DFT results

* NbP [P63/mmc]: SevenNet-l3i5 (machine-learned potential) relative energy vs. the I41md polymorph 357.6 meV/atom
* TaAs [F-43m]: MACE-MPA-0 (machine-learned potential) relative energy vs. the I41md polymorph 994.2 meV/atom